Computed values

formula & space group & case & functional & remark & result \\
\hline
the gas-phase protolysis ZrCl4 + HN(CH3)2 → Zr(N(CH3)2)Cl3 + HCl & - & - & ωB97M-V//ωB97X-D3(BJ) & - & Eckart tunneling correction factor for the highest transition state at 100 °C 0.93; Eckart tunneling correction factor for the highest transition state at 200 °C 0.94; Eckart tunneling correction factor for the highest transition state at 300 °C 0.95; Eckart tunneling correction factor for the highest transition state at 400 °C 0.96 \\
ZnO & P63mc & N on O's site at the threading mixed (a+c) dislocation, Burgers vector 1/3⟨11-23⟩, line along [0001], glide plane (1-100), lowest core structure found, one defect per 10.4 Å of line & r2SCAN & not checked against measurements & (+2/0) transition level above the bulk valence band maximum for the defect at the dislocation core 0.36 eV; (0/-1) transition level above the bulk valence band maximum for the defect at the dislocation core 0.92 eV; ε(0/-1) − E$_{VBM}$ in the bulk 0.63 eV \\
H interstitial in amorphous In-Hf-Zn-O (In:Hf:Zn = 3:1:2) & - & 145-atom supercell, sample 1 & DD-PBE0 + transition-state theory with r2SCAN prefactors & a learned potential made the glass; the activation energy is too high, to judge by measurements on In-Ga-Zn oxides & activation energy for defect diffusion (charge +1, 100–400 °C) 1.12 eV; base-10 logarithm of the diffusivity prefactor D$_0$ in cm²/s in the +1 charge state, 100–400 °C -1.9 \\
beta-Ga2O3 & C2/m & P on O's site, on the O site with 3 Ga neighbours at a mean 1.91 Å, net spin 1 μB at charge +2 and 0 μB at charge +1, in a metastable form at charge +1 & DD-r2SCAN + one-dimensional multiphonon theory with HSE06 coupling & one charge is never the lowest (negative U); other routes probably dominate; such values missed their lab check badly, and real capture can be far faster & direct multiphonon-emission cross section for conduction-band electron capture at 300 K, q = +2 4.1e-19 cm² \\